Calculated properties

Calculations on orthorhombic MgCd2CuO4 (Cmmm) with DFT-r2SCAN yield an average distance d_avg from Cu to the 6 nearest atoms of 2.369 Å.

With DFT-r2SCAN, we obtain for monoclinic Y4CSeS2 (P2/m) a unit cell dimension a of 6.711 Å, a cell parameter along the b axis of 3.840 Å and a unit cell dimension c of 6.851 Å.

With vdW-DF2, we obtain for a neutral selenium vacancy in tetragonal TlCuSe (P4/nmm) (24-atom host supercell, chemical potentials taken from the elemental phases) (remark: doubtful: it includes the strain energy of another functional's geometry) a formation energy of 0.89 eV.

With SCAN+rVV10, we obtain for antimony substituting for selenium (site 3 of 5) in monoclinic ordered Cd0.6Hg0.4Se (Cm) (1-in-15 replacement) (remark: doubtful: it includes the strain energy of another functional's geometry) a substitutional energy of 2.02 eV.

Calculations on a neutral antimony-on-scandium antisite defect in tetragonal ScHfSb (P4/nmm) (24 atoms/cell) with TM yield a DOS within ~0.4 eV of EF of 0.808 states/eV per atom.

Calculations on triclinic Zn2Cd3HgS4Se2 (P1) with PET-OMat-S (machine-learned potential) yield a B0 of 53 GPa.

Calculations on orthorhombic Y2IrCoZn (Imm2) with PET-OMat-S (machine-learned potential) yield a volume per atom of 19.4 Å³ per atom.

Calculations on trigonal MnPbTeO6 (P312) with r²SCAN+rVV10 (remark: not the ground state) yield a largest local magnetic moment (spin contribution) of 2.797 Bohr magnetons.

With optB88-vdW, we obtain for triclinic Al3GaPAs2Sb (P1) a calculated band gap of 1.05 eV.

Calculations on the (11-20) surface of Sr3NBi (P63/mmc) (7.2 Å film) with DFT-r2SCAN yield a mean distance to the closest neighbouring atom of 2.673 Å, a vertical distance between the film's topmost and bottommost nuclei of 6.340 Å and a shortest interatomic distance of 2.402 Å.

With rVV10, we obtain for orthorhombic La3ScH4I8 (Imm2) a volume per atom of 28.7 Å³ per atom.

Calculations on a (11-20)-oriented surface of rhombohedral Fe2CoNi (R3m) (3.7 Å slab) with r²SCAN+rVV10 yield a DOS within ~0.2 eV of EF of 0.742 states/eV per atom, an electron spin polarization in an energy window around EF of -62.63 % and a largest local magnetic moment (spin contribution) of 3.180 Bohr magnetons.

With DFT-PBEsol, we obtain for hexagonal Ga3Bi (P6_3/mmc) a volume per atom of 21.8 Å³ per atom.

With DFT-r2SCAN, we obtain for a neutral oxygen interstitial in orthorhombic CaMo2O4 (Cmcm) (42 atoms/cell) a largest displacement of a host atom of 0.669 Å.

With DFT-PBEsol, we obtain for the (11-20) surface of SrMg2As2 (P-3m1) (8.8 Å film) a valence band maximum below the vacuum level of 4.28 eV.

Calculations on a (010)-oriented surface of monoclinic Cd5S2Se2Te (Cm) (6.4 Å slab) with DFT-HSE06 yield a calculated band gap of 2.43 eV.

Calculations on a (100)-oriented surface of tetragonal LuMn2Ge2 (I4/mmm) (3.8 Å slab) with DFT-HSE06 yield a net magnetic moment μ of 1.54 μB per atom.

Calculations on Ge substituting for As in SrPdCuAsSb (Cmme) (1 in 6) with BEEF-vdW yield a DOS within ~0.4 eV of EF of 0.409 states/eV per atom.

With DFT-HSE06, we obtain for a (010)-oriented surface of triclinic Mg2Pb2Se3Te (P1) (8.3 Å slab) a valence band maximum below the vacuum level of 5.21 eV.

With DFT-HSE06, we obtain for a (10-10)-oriented surface of hexagonal YPt2Sn (P6_3/mmc) (11.7 Å slab) a DOS within ~0.2 eV of EF of 0.340 states/eV per atom.

With DFT-HSE06, we obtain for the (100) surface of SrPtAl2Si (I4mm) (8.4 Å film) a work function of 3.84 eV.

Calculations on the (10-10) surface of BaPt3 (R-3m) (6.6 Å film) with DFT-HSE06 yield a calculated band gap of 0.00 eV.

Calculations on trigonal V3Mo5N8 (P-3m1) with r²SCAN+D3(BJ)-ATM yield a DOS within ~0.4 eV of EF of 0.472 states/eV per atom.

With DFT-HSE06, we obtain for La5P4As (Immm) (remark: doubtful: it includes the strain energy of another functional's geometry) a ΔHf of -1.80 eV atom⁻¹.